Simulation summary

Q: What does ωB97X-D3(BJ) give for gaseous TaCl4?
A: The dipole moment is 0.01 D.

Task: estimate the rev-vdW-DF2 result for O₂(a) → 2 O(a) over Ru(10-15) predosed with O to 8.9 atoms/nm² (slab cell with a surface area of 1.35 nm²) (remark: not checked against measurements; the layer rearranges into a higher form than its reference, and a lower one may exist; the search may have missed a lower arrangement of the layer).
Answer: reaction energy (each species adsorbed separately) -1.99 eV

Task: estimate the r²SCAN result for P at the Σ3 (111)[1-10] symmetric tilt grain boundary in bcc Mo (most stable site, one solute atom per 0.69 nm²).
Answer: shortest P-Mo distance from the solute 2.24 Å, Bader charge of the P solute -1.05 e and Voronoi volume of the P solute 13.0 Å³

Q: What does r²SCAN give for an O atom (bonded to 1 Ga and 2 Zn; 4.00 Å from the defect) at an O vacancy (charge +2; the missing O was bonded to 3 In; nearest metals In at 2.2 Å, In at 2.9 Å, In at 3.0 Å, Zn at 3.1 Å and Ga at 3.6 Å) in amorphous In-Ga-Zn-O (In:Ga:Zn = 2:1:2) (remark: such values missed their lab check; a learned potential made the glass)?
A: The quadrupole coupling C_Q of ¹⁷O is 4.89 MHz and the field-gradient asymmetry η is 0.26.

Q: What does HSE06 on r²SCAN+rVV10 geometries give for an unsupported (011) nanosheet comprising 8 cationic layers of m-ZrO₂ (P21/c) (under +1.5% biaxial strain, clean surfaces) (remark: this method missed its lab check; the k-mesh can miss a band edge)?
A: The ionisation energy (from the bulk band edge, mean of both faces) is 6.81 eV.

Q: What does r²SCAN + Kubo-Greenwood on PBEsol geometries give for randomly distributed substitutional P on Rh sites in metallic rhodium in Fm-3m (mean over directions with stationary atoms, 2.9 defects for every 100 sites of the host lattice) (remark: not checked against measurements)?
A: The residual resistivity is 11.4 μΩ cm and the residual resistivity per defect concentration is 4.0 μΩ cm per % of sites.

Q: What does r²SCAN give for an O atom (bonded to 1 In and 3 Zn; 3.70 Å from the defect) at an O vacancy holding two H (charge +2; as one H on metal and a hydroxyl; the missing O was bonded to 3 In and 1 Zn; nearest metals Zn at 2.1 Å, In at 2.1 Å, In at 2.2 Å, In at 2.7 Å and Zn at 2.8 Å) in amorphous indium zinc oxide with an atomic In:Zn ratio of 1:3 (remark: not checked against measurements; a learned potential made the glass; without the cell's charged background, about 0.2 eV higher per unit of positive charge; with the core hole its sign may differ)?
A: The initial-state O 1s binding-energy shift (relative to its element's mean in the defect-free film) is 0.24 eV and the initial-state O 1s binding-energy shift (relative to the same atom without the defect) is 0.18 eV.

Q: What does r²SCAN-D4//ωB97X-D3(BJ) give for the gas-phase dissociative electron attachment e⁻ + Ga(OH)2 → Ga(OH) + OH⁻ (remark: not checked against measurements)?
A: The thermochemical threshold energy at 0 K is 0.66 eV.

Q: What does r²SCAN+rVV10 give for a loss peak (mostly the O-H stretch of OH bonded to two Al; the lower in wavenumber of 2 such) in the infrared difference spectrum (after less before, reacting groups only, field normal to the surface, 20 cm-1 line width) of the step O-H* + MoOCl4 → O-MoOCl3* + HCl on hydroxylated α-Al₂O₃(0001) slab bearing 15.3 bridging OH per square nanometer of surface (1.4 nm² per periodic cell) (remark: such values missed their lab check in r2SCAN+rVV10; the product may have lower forms)?
A: The harmonic wavenumber is 3806 cm-1.

Task: estimate the r²SCAN+rVV10 result for the reaction H* + H* → H2(g) (recombinative desorption) at the two atoms of one dimer (Si-H and Si-H) on otherwise clean silicon (001) surface with 2×1 periodicity and a single germanium atom immediately below the reaction site (in-plane supercell area 2.36 nm²) (remark: not checked against measurements).
Answer: reaction energy (to the separated products) 2.08 eV, reaction energy (to the adsorbed products, before desorption) 2.02 eV and desorption energy of the gaseous product 0.06 eV

Task: estimate the HSE06 ΔSCF on r²SCAN+rVV10 geometries result for a surface Zn atom (bonded to 2 O, and to 2 Cl of the adsorbate; 0.2 Å above the adsorbate-free surface's top heavy atom) beside the adsorbed product of the step MoO2Cl* → MoO2* + Cl* (earlier: MoO2Cl2 dissociates at its bond to Cl) on pristine (10-10)-oriented slab of wurtzite-phase ZnO (0.75 nm⁻² coverage) (remark: its lab check passed, but had no case like this; its calibration, in a metal, may not carry over; the product may have lower forms).
Answer: core-level Zn 2p3/2 binding energy (from the vacuum level of the adsorbate-free surface, calibrated to one measured line) 1027.24 eV

Q: What does r²SCAN-D4//ωB97X-D3(BJ) give for the gas-phase dissociative ionization e⁻ + Hacnac → CH3NHC(CH)CH3⁺ (rearranged) + CH3CO + 2 e⁻ (parent molecule: 4-methylamino-3-penten-2-one)?
A: The thermochemical threshold energy at 0 K is 9.31 eV.

Task: estimate the r²SCAN ΔSCF on r²SCAN+rVV10 geometries result for a C atom (in C3H9Si; bonded to 3 H and Si; one of 3 alike) of the adsorbed product of the step N-H* + SiMe3(NMe2) → N-SiMe3* + HNMe2 on NH₂/H-terminated GaN(10-10) (one NH₂ on each top-layer Ga, one H on each top-layer N) (1.01 nm⁻² coverage) (remark: its lab check passed, but had no case like this; the product may have lower forms).
Answer: core-level C 1s binding energy (from the vacuum level of the adsorbate-free surface, calibrated to one measured line) 288.26 eV

Task: estimate the ωB97M-V/SMD//B3LYP-D4 with no outer waters result for the aqueous half-reaction [CrO3(OH)]⁻ + 2 H2O + 3 H⁺ + 3 e⁻ ⇌ [Cr(OH)4(H2O)2]⁻ (remark: this method missed its lab check; the method's mean absolute error on like measurements is 0.49 V).
Answer: standard reduction potential vs SHE 1.04 V

Q: What does GGA-PBEsol give for Pca2₁ ZrO₂ with 3.12% Sr on cation sites, compensated by vacancies on 1.56% of O sites ((111) film with ε_xx = ε_yy = -3% in the film plane, one quasirandom Zr₃₁SrO₆₃ supercell, monodomain, index 1 for the long axis, index 3 for the polarization direction relative to fluorite) (remark: not checked against measurements)?
A: The piezoelectric constant e33 is -2.90 C/m², the piezoelectric constant e31 is -1.09 C/m², the piezoelectric constant e32 is -2.57 C/m², the piezoelectric constant e15 is -0.12 C/m² and the piezoelectric constant e24 is 0.78 C/m².

Task: estimate the r²SCAN result for amorphous indium gallium zinc oxide (In:Ga:Zn = 1:1:4 in atomic ratio) with interstitial hydrogen (site average, O bonded to 2×Ga + 2×Zn) (remark: a learned potential made the glass; not checked against measurements).
Answer: energy relative to the average O site (charge +1) 0.51 eV

Q: What does RPBE//rev-vdW-DF2 give for the splitting of surface-bound C₂H₄ into 2 surface-bound CH₂ fragments on silicon-terminated CoSi₂(111) (remark: the barrier may be too low, as DFT didn't follow the whole path)?
A: The activation barrier from the adsorbed reactant is 0.75 eV and the energy of the transition state relative to the gas-phase reactant is 0.65 eV.

Task: estimate the PBEsol ΔSCF on r²SCAN+rVV10 geometries result for a Hf atom (in C7H19HfN2O; bonded to O and 2 N, and to 2 O of the surface) of the adsorbed product of the step O-Hf(NEtMe)3* + MeOH → O-Hf(NEtMe)2(OMe)* + HNEtMe (earlier: Hf(NEtMe)4 binds at O-H and loses NEtMe as HNEtMe) on α-cristobalite SiO2(101) with 4.9 single silanols per nm² (coverage 0.61 per nm²) (remark: its lab check passed, but had no case like this; its calibration, in a metal, may not carry over; the product may have lower forms; less sure for a transition metal in a compound).
Answer: core-level Hf 4f7/2 binding energy (from the vacuum level of the adsorbate-free surface, calibrated to one measured line) 20.75 eV

Task: estimate the RPBE result for interstitial B at the coincidence interface of Si-terminated CoSi2(111) with N-terminated WC-type TaN(0001) (one solute atom per 0.86 nm², matched at 7:12 surface cells, rotated by 10.9°, TaN strained by -2.2% and -2.2%) (remark: not checked against measurements; an idealized interface, with no sites tried inside the TaN; a lower structure may exist; the clean interface may be only metastable).
Answer: segregation energy from an interstitial site in bulk CoSi2 (negative if bound) (most stable site) -2.91 eV

Q: What does HSE06 on r²SCAN+rVV10 geometries give for Pca2₁ HfO₂ with 3.12% Sr on cation sites, compensated by vacancies on 1.56% of O sites (epitaxially strained to the (111) plane of the polar phase at -1% biaxial strain, in its own lowest-energy orientation, single Hf₃₁SrO₆₃ SQS) (remark: not checked against measurements)?
A: The theoretical band gap (counting any defect levels) is 5.3 eV.

Q: What does transition-state theory on rev-vdW-DF2//r²SCAN+rVV10 give for the reaction Ru(EtCp)2 → Ru(EtCp)* + EtCp* (Ru(EtCp)2 = bis(ethylcyclopentadienyl)ruthenium) at a full inhibitor layer of butanal (bound by butanal → C4H7O* + ½ H2; 4.0 per nm²) on clean (110) facet of W (supercell area 1.48 nm², p_gas = 10 Pa) (remark: not checked against measurements; from a constrained structure, not a true saddle; the inhibitors move aside, over an unknown barrier; with estimated vibrations)?
A: The log10 of the rate constant of the reaction from the adsorbed state in s⁻¹ (250 °C) is -40.6.

Q: What does rev-vdW-DF2 give for substitutional W at the Ni site 1.7 Å below the Ni/Si-terminated NiSi(111) surface (c > a > b cell setting)?
A: The height of W above the clean surface's top atoms is -1.54 Å, the displacement of W from the lattice site is 0.19 Å, the distance from W to the nearest Si is 2.42 Å, the distance from W to the nearest Ni is 2.67 Å, the Bader charge of W is -0.01 e and the largest displacement of a host atom is 0.32 Å.

Task: estimate the harmonic transition-state theory on r²SCAN+rVV10//rev-vdW-DF2 result for the splitting of surface-bound Mo(NH₂)Br₄ into surface-bound Mo(NH)Br₄ and one hydrogen adatom on the (001) face of beta-Mo₂N terminated by molybdenum and nitrogen (remark: the same calculation in rev-vdW-DF2 missed its lab check on barriers; may include the slab's own magnetism).
Answer: log10 of the forward rate constant in s⁻¹ (200 °C) -2.5, log10 of the forward rate constant in s⁻¹ (300 °C) 0.2 and log10 of the forward rate constant in s⁻¹ (400 °C) 2.2

Task: estimate the DD-PBE0 on HSE06 geometries result for the Cᵢ-Zn_Si associate in diamond cubic elemental silicon in Fd-3m (charge -1, spin 1/2, about C2v symmetry, nucleus: Si with 1 Zn at 2.29 Å and 3 Si at 2.32 to 2.33 Å, 3.5 Å from the atom with the most spin, mean of 2 alike) (remark: a lower, rearranged state exists; the isotropic part lacks core polarization).
Answer: isotropic ²⁹Si hyperfine coupling a -58.3 MHz and axial ²⁹Si hyperfine coupling b (A∥ = a + 2b) -4.64 MHz